Task: estimate the DFT-PBEsol result for rhombohedral Rb3AuSeS in R3c (remark: without LO-TO splitting).
Answer: highest Γ-point phonon frequency 340 cm-1

Q: What does N12 give for tetragonal RbCaH2F in P4/mmm (+0.8% uniaxial strain parallel to [100]) (remark: without LO-TO splitting)?
A: The highest Γ-point phonon frequency is 1101 cm-1.